Calculated properties

When the (010) facet of Ag5Al (Cmmm) (6.0 Å thick layer) is calculated with PET-MAD-S 1.6 (machine-learned potential), the specific surface energy is 1.0 J/m2.
When Hf8C3N3 (P-1) is calculated with r²SCAN, the mean density of states in a window of roughly ±0.4 eV centred on EF is 0.428 states/eV per atom.
We ran HSE06 on a neutral O monovacancy (site 3 of 8) in SrCa3Sn4O12 (Pm) (periodic cell with 40 atoms) and found that its calculated largest eigenvalue gap in the neighborhood of the Fermi level is 1.997 eV and its calculated occupied-unoccupied gap is 1.997 eV.
We ran HSE06 on a Sn-on-Pd substitution in CsCl-type PdAl (3.12% Sn substitution) and found that its mean density of states in a window of roughly ±0.4 eV centred on EF is 0.249 states/eV per atom.
When a neutral Pd-on-Ta antisite in Ta2Pd9Zn (P4/mmm) (periodic cell with 24 atoms) is calculated with GGA-PBEsol, the mean density of states in a window of roughly ±0.4 eV centred on EF is 0.657 states/eV per atom.
When the (11-20) facet of CsCrVCl6 (P312) (9.3 Å thick layer) is calculated with GGA-PBEsol, the max. atomic spin moment ms is 3.110 μ_B.
We ran vdW-DF2 on the (100) facet of CsCu5Se3 (Pmma) (9.9 Å thick layer) (remark: doubtful: it includes the strain energy of another functional's geometry) and found that its specific surface energy is 0.4 J/m2.
When Ca2FeO3Br (P4/nmm) is calculated with r2SCAN+rVV10 (remark: not the ground state), the cell volume per atom is 15 Å³/atom.
We ran r²SCAN on the (001) surface of Ti4NiAl7 (Immm) (12.0 Å film) and found that its average nearest-neighbor distance is 2.677 Å, its film thickness t from the outermost nuclear positions is 9.990 Å and its minimum interatomic distance is 2.651 Å.
When a neutral La monovacancy (site 2 of 3) in La5Si2Te (Fmmm) (32-atom host supercell, chemical potentials taken from the elemental phases) is calculated with HSE06 (remark: doubtful: it includes the strain energy of another functional's geometry), the E_f is 1.1 eV.
We ran GGA-PBEsol on the (100) facet of Ruddlesden-Popper strontium orthotitanate (5.8 Å thick layer) and found that its E_vac − E_VBM is 3.9 eV.
We ran r²SCAN on the (11-20) surface of Ge3SeTe2 (P3m1) (8.2 Å film) and found that its E_vac − E_VBM is 5.0 eV.
When the (10-10) facet of LaRhGa (P-62m) (6.1 Å thick layer) is calculated with HSE06, the mean density of states in a window of roughly ±0.2 eV centred on EF is 0.522 states/eV per atom.
We ran HISS on the (110) facet of HfAlC2 (P4/mmm) (13.5 Å thick layer) and found that its work function Φ is 4.7 eV.
We ran HSE06 on the (010) facet of imiterite (Ag2HgS2) (15.7 Å thick layer) and found that its calculated band gap is 1.6 eV.
When MgHgS2 (I-42d) is calculated with DD-r2SCANH, the calculated largest eigenvalue gap in the neighborhood of the Fermi level is 2.742 eV and the calculated occupied-unoccupied gap is 2.742 eV.
We ran GGA-PBEsol on BaSb2Ga2O7 (R32) and found that its hole conductivity effective mass (directional harmonic mean) is 1.272 m0.
When CoAsS (P213) is calculated with PBEsol+DMFT, the highest long-lived on-site d-electron moment in the paramagnetic (PM) phase is 0.058 μ_B and the largest instantaneous d-electron local moment is 1.322 μ_B.
When a (100) surface slab of ZrIn3 (t ≈ 11 Å, outermost In atoms replaced with Mg) is calculated with GGA-PBEsol, the average nearest-neighbor distance is 2.975 Å, the geometric thickness (center to center of the outermost atoms) is 8.655 Å and the minimum distance d_min from a substitution site to any atom in the rest of the slab is 2.988 Å.
We ran HSE12s on the (110) facet of MgYAu2 (P4/mmm) (4.8 Å thick layer) and found that its work function Φ is 3.5 eV.
We ran GGA-PBEsol on Ti4MnSe8 (R-3m) and found that its cell parameter a is 7.002 Å and its c is 18.74 Å.
We ran LDA on a Pt-on-Ni substitution (next to 8 Ni and 4 Si) in VNi6Si (P4/mmm) (16.7% Pt substitution) (remark: doubtful: the average over energy may be far from the value at the Fermi level itself, and can even change the other way) and found that its mean density of states in a window of roughly ±0.4 eV centred on EF is 0.850 states/eV per atom.
We ran r²SCAN on Li2La4AgAuO4Se4 (I-42m) and found that its ΔHf is -2.5 eV/atom.
When Ca2Ir4Ga3Al (P-4m2) is calculated with r²SCAN, the mean density of states in a window of roughly ±0.4 eV centred on EF is 0.364 states/eV per atom.